First-principles data

Within OFR2, MgYPdCu (F-43m) is found to have a density of states within about 0.2 eV of the Fermi level of 0.623 states/eV per atom and a mean Fermi velocity of 5.933 10⁵ m/s. NbWMoC3 (#38) was studied in DFT-PBEsol, where its density of states within about 0.2 eV of the Fermi level equals 0.493 states/eV per atom, its shear modulus (Hill average) equals 206.6 GPa, its Young's modulus (Hill average) equals 518.1 GPa, its Drude plasma energy (mean over directions) equals 4.243 eV, its resistivity times mean free path, ρλ (mean over directions) equals 11.37 10⁻¹⁶ Ω m² and its Poisson's ratio (Hill average) equals 0.254.